Computed values

formula  space group  case  functional  computed band-gap energy [eV]
Y2In2GaN5  R-3m  -2.25% biaxial strain in the (10-10) plane  GW (G0W0@HSE06)  2.41
tetragonal TiSi4C5  I-4  -  r2SCANh  2.74